DFT results

Formula	Space group	Case	Functional	Remark	Result
trigonal GaAl₂As₃	P31m	-	PBEsol+D3	-	average electron effective mass 0.10 m_0
trigonal Sr₃Mg₂Cu₂As₄	P3̄m1	-	vdW-DF3-opt1	-	heat of formation -0.92 eV/atom
tetragonal LaPdMnGe₂	I4̄m2	-	DFT-PBEsol	-	wavenumber of the lowest-lying optical phonon at the Brillouin zone centre (negative if imaginary) 75.22 cm⁻¹
hexagonal ZrAuAl	P6₃mc	-	r2SCAN-L	-	atomic volume 18.8 A^3/atom
monoclinic ScVO₄	P2/c	-	TPSS	doubtful: it includes the strain energy of another functional's geometry	heat of formation -2.83 eV/atom
trigonal CoNiCuSn₂	P3m1	-	DFT-HSE06	-	calculated E_gap 0.00 eV
trigonal Hg₂SeTe	P3m1	with the lattice vectors of Cd₂SeTe	HLE17	-	calculated E_gap 0.00 eV
CaHgCl2	R-3m	+1.12% shear strain between [0001] and [11-20]	DFT-r2SCAN	without LO-TO splitting	highest optical phonon frequency at Γ 267 cm⁻¹
monoclinic Cu₂SiS₃	-	uniaxially strained by +3.6% along [001]	DFT-r2SCAN	doubtful	εs 10.4
MgCd5S6	Cm	-2.4% biaxial strain in the (010) plane	WC	-	ΔE vs. the undeformed cell 7.436 meV per atom; avg. in-plane stress (+ = tension) -1.977 GPa
rhombohedral BaPdZn₂	R3̄m	-	DFT-r2SCAN	-	electronic density of states near the Fermi level (within about 0.2 eV) 0.573 states/eV per atom; mean carrier speed at the Fermi energy 5.096 10⁵ m/s
rhombohedral SrNiAuCd	R3m	-	DFT (LDA)	-	calculated E_gap 0.00 eV
cubic Nb₆SnIr	Pm3̄	-	DFT (LDA)	doubtful: it includes the strain energy of another functional's geometry	mixing enthalpy with respect to Pm3̄n Nb₃Ir and Pm3̄n Nb₃Sn 31.73 meV per atom
EuCuGe3	I4mm	-	DFT-PBEsol	-	wavenumber of the lowest-lying optical phonon at the Brillouin zone centre (negative if imaginary) 79.68 cm⁻¹
tetragonal TiZrMo₂Si₂	I4mm	-	MACE-MPA-0 (machine-learned potential)	without LO-TO splitting	highest optical phonon frequency at Γ 358 cm⁻¹
ScFe	Pm-3m	-	DFT-PBEsol	-	magnetic moment 0.39 Bohr magnetons per atom
tetragonal TiMoPd	P4/nmm	-	DFT-r2SCAN	-	heat of formation -0.44 eV/atom
tetragonal TaAs₂	P4/nmm	-	HISS	-	electronic density of states near the Fermi level (within about 0.2 eV) 0.318 states/eV per atom
monoclinic Cu₂Ga₂Se₃S	C2	at 4 GPa	DFT-PBEsol	-	wavenumber of the lowest-lying optical phonon at the Brillouin zone centre (negative if imaginary) 58.46 cm⁻¹
cubic CrIr₃	Pm3̄m	-	optB88-vdW	-	magnetic moment 0.30 Bohr magnetons per atom
BaAgPO4	I-4	-	DFT-r2SCAN	doubtful	directional harmonic mean hole mass ⟨1/mh*⟩⁻¹ 6.596 m_0
orthorhombic Au₃Zn₂Al	Cmmm	at 5 GPa	r2SCAN+SOC	-	electronic density of states near the Fermi level (within about 0.2 eV) 0.201 states/eV per atom
trigonal K₂SiH₆	-	-	DFT-r2SCAN	-	heat of formation -0.23 eV/atom
hexagonal HfVS₂Te₂	P6̄m2	-	SCAN	-	electronic density of states near the Fermi level (within about 0.2 eV) 0.375 states/eV per atom; spin polarization near the Fermi level -7.16 %; maximum site-projected spin moment 1.365 Bohr magnetons